a-GaZnO (Ga:Zn = 2:1), Zn atom (bonded to 5 O at 1.88 to 2.29 Å), defect-free, quenched sample 1; r²SCAN (remark: such values missed their lab check; a learned potential made the glass); quadrupole coupling C_Q of ⁶⁷Zn: -32.7 MHz; field-gradient asymmetry η: 0.05
aqueous cleavage of the Al-O bond of [Al(H2O)5-OH2]³⁺ by water, 3 further explicit waters, in pure water, water exchange; PBE0-D3(BJ)/SMD//B3LYP-D4 (remark: this method missed its lab check; continuum solvation is poor at so high a charge; ωB97M-V's barriers on metals are below measured ones); Gibbs energy barrier at 25 °C (largest rise from the reactants or any minimum reached first): 53.8 kJ/mol; log10 of the Eyring rate per bond in s⁻¹ (25 °C, in pure water): 3.4
gaseous CH2=CMeCOOMe, name: methyl methacrylate; ωB97X-D3(BJ); zero-point energy: 3.386 eV
TiN(111) capped by 1 ML O in the next-layer N positions, with one in three O bearing H, MoCl5 adsorbed, 0.93 nm² cell; rev-vdW-DF2//r²SCAN+rVV10 (remark: not checked against measurements; includes a rearrangement of the surface); molecular adsorption energy (negative if bound): -1.54 eV
[Co(SO3)(H2O)5] in aqueous solution, octahedral, quartet, ligand bound by 1 O; ligand, in any protonation state: sulfite; ωB97M-V/SMD//B3LYP-D4 with no outer waters; HOMO energy: -8.454 eV; LUMO energy (may be a diffuse state): 0.562 eV; continuum solvation energy: -297.2 kJ/mol; dipole moment: 24.45 D
gaseous BMe2, name: dimethylboron; ωB97X-D3(BJ); B-C distance (center to ligand): 1.555 Å; C-B-C angle: 128 degrees
dehydrated a-SiO2 surface carrying free OH groups (1.4 per nm²) alongside strained, exposed Si atoms, Cl atom (bonded to Al, and to Si of the surface) of intact adsorbed AlMe2Cl, coverage 0.69 per nm²; PBEsol ΔSCF on r²SCAN+rVV10 geometries (remark: its lab check passed, but had no case like this; one small patch, and a learned potential made the glass; the surface is metastable, as it has a lower form; at best metastable, as a reacted form is lower); core-level Cl 2p3/2 binding energy (from the vacuum level of the adsorbate-free surface, calibrated to one measured line): 206.38 eV
HF adsorbed on hydroxylated MgO(111), with 13.1 bridging OH per nm², coverage 1.09 per nm², intact; RPBE-D3//r²SCAN+rVV10 (remark: not checked against measurements; at best metastable, as a reacted form is lower in r2SCAN+rVV10); adsorption energy (negative if bound): -0.87 eV
amorphous InGaZnO4 of low density (4.75 g/cm³), O atom (neighbours Ga at 1.80 Å (which has 3 O), Ga at 1.86 Å (4 O), Zn at 2.01 Å (4 O); 2.18 Å from the defect) at an O vacancy (charge +2; the missing O was bonded to 1 In, 1 Ga and 1 Zn; nearest metals Zn at 1.9 Å, In at 2.2 Å, Ga at 2.5 Å, Ga at 3.2 Å and Ga at 3.3 Å); r²SCAN with a full core hole (remark: such values missed their lab check; a learned potential made the glass); shift of the onset of the O K-edge absorption (relative to the same atom without the defect): 0.20 eV; shift of the centroid of the O K-edge absorption (relative to the same atom without the defect): 0.01 eV
isolated Ru⁰–Ir⁰ atom pair, lowest electronic state found, relative to the separate atoms; scalar-relativistic PBE0 (remark: not checked against measurements; lacks spin-orbit coupling, which matters here); interaction energy (1.8 Å apart): -0.002 eV; interaction energy (2 Å apart): -2.396 eV
amorphous In-Zn oxide (In:Zn = 2:1), Zn atom (neighbours O at 1.96, 2.02, 2.02 and 2.20 Å; nearest metal Zn at 2.81 Å; 2.32 Å from the defect) at an O vacancy (charge +1; the missing O was bonded to 2 In and 2 Zn; nearest metals In at 1.8 Å, Zn at 2.3 Å, Zn at 2.6 Å, In at 2.6 Å and Zn at 3.3 Å); r²SCAN (remark: not checked against measurements; a learned potential made the glass; it may ionize in a larger cell; the isotropic part lacks core polarization; this form is never the stable one in HSE06); isotropic ⁶⁷Zn hyperfine coupling: 1.5 MHz; principal ⁶⁷Zn hyperfine value (smallest in size): 1.0 MHz; principal ⁶⁷Zn hyperfine value (middle in size): -7.3 MHz; principal ⁶⁷Zn hyperfine value (largest in size): 11.0 MHz
the gas-phase reaction TeMeEt → TeMe + Et; ωB97M-V//PBE0-D3(BJ) (remark: spin-orbit coupling is treated only roughly); bond dissociation enthalpy at 298 K: 206.8 kJ/mol; Gibbs energy of reaction at 298 K and 1 bar: 157 kJ/mol; Gibbs energy of reaction at 500 K and 1 bar: 123 kJ/mol; Gibbs energy of reaction at 700 K and 1 bar: 88 kJ/mol
an O vacancy with added N near the interface of amorphous Al2O3 on amorphous InGa3Zn2O8, 5.2 Å into the amorphous Al2O3 from interface 1; r²SCAN (remark: one site in one model; a lower structure may be missing; not checked against measurements); passivation reaction energy (negative if exothermic) exchanging atoms with N2 molecules (Fermi level at mid-gap of amorphous InGa3Zn2O8): 2.27 eV; passivation reaction energy (negative if exothermic) from NH3, releasing 3/2 H2 (Fermi level at mid-gap of amorphous InGa3Zn2O8): 3.26 eV
gaseous AlHBr, name: bromohydridoaluminium; B2GP-PLYP-D3(BJ)//ωB97X-D3(BJ) (remark: not checked against measurements); vertical ionization energy: 8.16 eV; vertical electron affinity: 1.14 eV; adiabatic electron affinity: 1.60 eV; anion vertical detachment energy: 1.99 eV
w-AlN:Gd with Gd at 16.7% of cation sites, (0001) film at -3% biaxial strain, one quasi-random Al40Gd8N48 cell, uniform polarization reversal through the layered hexagonal structure; r²SCAN+rVV10 (remark: not checked against measurements); switching barrier: 576.0 meV per formula unit; energy of the reversed state relative to the start, with the dopants left in place: 9.7 meV per formula unit
Ge-doped 3C-SiC (F-43m) with 6.25% of the Si sites substituted (3.0×10²¹ cm⁻³), periodic array of neutral dopants, at the undoped r2SCAN lattice, no spin-orbit coupling; TASK on r²SCAN geometries (remark: not checked against measurements); number of free carriers per dopant in the host's bands: 0.00